Calculated properties

La$_{2}$Zn$_{2}$In [P4/mbm, #127], neutral vacancy on the In sublattice, 30-atom simulation cell, with respect to the elemental phases; DFT (r2SCAN); formation energy: 2.36 eV
TiCrMnAl [F-43m]; hybrid DFT (HSE06) (remark: doubtful); D(E) averaged from about 0.2 eV below to about 0.2 eV above E$_{F}$: 0.378 states/eV per atom; spin polarization P close to the Fermi level: -61.88 %; maximum site-projected spin moment: 3.205 Bohr magnetons
Mg3IrGa3Ge2 [P-62m], (10-10) surface, 17.7 Å film; MACE-MPA-0 (machine-learned potential); E$_{surf}$: 0.70 J/m^2
TiPd$_{3}$ [I4/mmm, #139], (100) face, 3.9 Å slab; HSEsol; WF: 4.74 eV
Ti$_{3}$Ni$_{4}$ [R-3, #148], Ta atom occupying a Ni lattice site (14-fold site), 1 of 16 replaced; AM05 (remark: doubtful: it includes the strain energy of another functional's geometry); ΔE$_{sub}$: 1.25 eV
BaIrIn$_{2}$ [R3m, #160], (11-20) face, 7.0 Å slab; DFT (LDA); computed band gap: 0.00 eV
LiNbO3-type MgTiO$_{3}$; SG4 (remark: doubtful); electron effective mass: 1.85 m0
HfZr$_{4}$Nb$_{2}$N$_{7}$ [Cm, #8]; DFT (r2SCAN); D(E) averaged from about 0.4 eV below to about 0.4 eV above E$_{F}$: 0.338 states/eV per atom